Calculated properties

Q: What does DFT-r2SCAN give for VSeTe (R3m) (remark: doubtful: it includes the strain energy of another functional's geometry)?
A: The ΔE<sub>f</sub> is -0.6 eV atom⁻¹.